Computed values

Task: estimate the r2SCAN+rVV10 result for Ag₅Br₄F₂ (#12).
Answer: interband imaginary permittivity ε″ at 0.5 eV 10, interband imaginary permittivity ε″ at 0.75 eV 5.4, interband imaginary permittivity ε″ at 1 eV 2.0, interband imaginary permittivity ε″ at 1.25 eV 1.2, interband imaginary permittivity ε″ at 1.5 eV 0.96 and interband imaginary permittivity ε″ at 2 eV 0.39